{"compound": "α-cristobalite SiO2(101) surface with 4.9 single silanol groups/nm²", "system": "reaction O-InEt2* + NH3 → O-InEt(NH2)* + C2H6 (co-reactant's ligand exchange; following O-H* + InEt3 → O-InEt2* + C2H6; the grafted In is bonded to one O and one OH of the surface), cell area 1.63 nm²", "method": "rev-vdW-DF2//r2SCAN+rVV10", "remark": "not checked against measurements; includes a rearrangement of the surface", "adsorption energy before reaction (negative if bound) [eV]": -0.73}
{"compound": "β-Si3N4(0001) terminated with 6.0 OH and 6.0 NH groups per nm²", "system": "reaction O-H* + WF6 → O-WF5* + HF (first ligand exchange), cell area 1.50 nm²", "method": "RPBE//r2SCAN+rVV10", "remark": "not checked against measurements; includes a rearrangement of the surface; other bonds change too", "adsorption energy before reaction (negative if bound) [eV]": 0.74}
{"compound": "H/Ge(100)-(2×1) with H-Ge-Ge-H dimers", "system": "etch step (*Ge)2(*GeH)GeH + HCl(g) → (*Ge)2GeHCl + *GeH2 (HCl breaking the Ge-Ge dimer bond), cell area 1.28 nm²", "method": "rev-vdW-DF2//r2SCAN+rVV10", "remark": "not checked against measurements", "adsorption energy before reaction (negative if bound) [eV]": -0.20}
{"compound": "adatom-reconstructed clean Si(111)-2×2", "system": "reaction PCl3(g) → PCl2* + Cl* (dissociative adsorption; PCl2 goes to the Si adatom and Cl to the Si rest atom) at an adatom and the nearest rest atom (bare Si and bare Si), 1.54 nm² supercell", "method": "RPBE//r2SCAN+rVV10", "remark": "not checked against measurements", "adsorption energy before reaction (negative if bound) [eV]": 0.18, "reaction energy (from the separated reactants to the product) [eV]": -1.94}